Simulation summary

Compound  Space group  System  Theory  Result  observed
potassium lanthanum sulfide (KLaS₂)  R3̄m  (0001) in-plane biaxial strain of +1.5%  PET-OMAD-S (machine-learned potential)  ΔE vs. the undeformed cell 2.749 meV per atom; average in-plane normal stress (+ tensile, − compressive) 1.023 GPa  -
BInPSb  R3m  under biaxial strain of +3% in the (0001) plane, other dimensions fixed  optB88-vdW  ΔE vs. the undeformed cell 19.18 meV per atom; average in-plane normal stress (+ tensile, − compressive) 4.136 GPa  -
Li2O  Fm-3m  -3% biaxial strain in the (001) plane  DFT-PBEsol  ρ 2.186 g/cm3; mean NN distance 1.947 Å; shortest Li–neighbor distance in the first coordination shell 1.947 Å; maximum first-shell bond length around lithium 1.947 Å; ε_⊥ (normal to the (001) plane) 0.650 %  unstrained Li2O (CaF2 type, Fm-3m): density = 2.013 g/cm³
Ge₂IrW  Fm3̄m  -  DFT-r2SCAN  electron-phonon resistivity at 300 K 31 μΩ cm  -